Calculated properties

When BeO in P6_3mc (B4 structure, tensile axis ∥ [2-1-10], uniaxial stress state) is calculated with RPBE (remark: not checked against measurements; in r2SCAN an instability sets in before the peak), the ε_eng at peak tensile stress is 25 %.

We ran r²SCAN on VSi2 in P6222 (C40 structure, in tension along [0001], other stresses relaxed) (remark: not checked against measurements; run without spin, though a magnetic state lies lower at the highest stress) and found that its ε_eng at peak tensile stress is 20 %.

We ran RPBE on Ti5Si3 in P63/mcm (Mn5Si3-type structure, in tension along [10-10], other stresses relaxed) (remark: not checked against measurements; in r2SCAN an instability sets in before the peak) and found that its ε_eng at peak tensile stress is 25 %.